{"compound": "titanium disilicide (TiSi₂)", "space_group": "#63", "system": "In atom occupying a Ti lattice site (In_Ti)", "method": "r²SCAN", "Bader charge on In [e]": 0.74, "In magnetic moment [μ_B]": 0, "trace of the relaxation volume tensor [Å3]": 13.7, "minimum In-Si distance [Å]": 2.68, "minimum In-Ti distance [Å]": 3.29}
{"compound": "cobalt disilicide (CoSi₂)", "space_group": "#225", "system": "one added atom of indium, having replaced one Si by kick-out, that Si pushed off its site", "method": "r²SCAN", "Bader charge on In [e]": 0.52, "In magnetic moment [μ_B]": 0, "trace of the relaxation volume tensor [Å3]": 21.5, "minimum In-Co distance [Å]": 2.44, "minimum In-Si distance [Å]": 2.51}
{"compound": "surface-hydroxylated bixbyite-structured Y₂O₃(111) bearing 3.1 bridge-bonded OH per nm²", "system": "In atom (in C2H6In; bonded to 2 C, and to 2 O of the surface) of the adsorbed product of the step O-H* + InMe3 → O-InMe2* + CH4, θ = 0.52 nm⁻²", "method": "r2SCAN on r2SCAN+rVV10 geometries", "remark": "the product may have lower forms", "ground-state q_Bader(In) [e]": 1.39, "Bader charge on core-ionised In, counting the hole's positive charge [e]": 1.76, "adsorbate's uptake of Bader electrons in response to core ionisation (overstates the charge transfer)": 0.29}
{"compound": "cubic diindium trioxide", "system": "complex formed by a Zn atom occupying an In lattice site and a Zn atom occupying an In lattice site (Zn_In–Zn_In), charge 0, on the In site with 6 O at 2.13 to 2.23 Å, atom: In with 5 O at 2.10 to 2.20 Å, 3.5 Å from the defect", "method": "r²SCAN", "In Bader charge q (ground state) [e]": 1.89, "Bader charge difference Δq of In (defective minus pristine crystal) [e]": -0.05}
{"compound": "zincblende indium monophosphide", "space_group": "#216", "system": "complex formed by a Cd atom occupying an In lattice site and a P-on-In antisite (Cd_In–P_In), net charge -1 e", "method": "r²SCAN", "QTAIM charge of a single In atom 3.6 Å away from the defect centre [e]": 0.82, "QTAIM charge of a single P atom 3.7 Å away from the defect centre [e]": -0.81, "QTAIM charge of a single In atom 4.0 Å away from the defect centre [e]": 0.80, "QTAIM charge of a single In atom 4.1 Å away from the defect centre [e]": 0.83, "2-atom average of the P net atomic charge (Bader) at 4.1 Å from the defect center [e]": -0.82, "2-atom average of the In net atomic charge (Bader) at 4.7 Å from the defect center [e]": 0.81}
{"compound": "diamond-cubic germanium", "system": "complex formed by In on a lattice site and S on a lattice site (In_Ge–S_Ge), at the measured lattice, charge +1, atom: In with 3 Ge at 2.56 Å and 1 S at 2.68 Å, part of the defect", "method": "r²SCAN", "In Bader charge q (ground state) [e]": 0.54}